Calculated properties

hexagonal GeO2, oxygen vacancy paired with an aluminum atom occupying a germanium lattice site, charge 0, spin 1/2, about C1 symmetry, nucleus: Ge with 4 O at 1.73 to 1.75 Å, 3.17 Å from the atom with the most spin by r²SCAN on HSE06 geometries -> quadrupole coupling eQVzz/h of ⁷³Ge 9.33 MHz, net spin on the atom (in its Voronoi cell) 0.013 electrons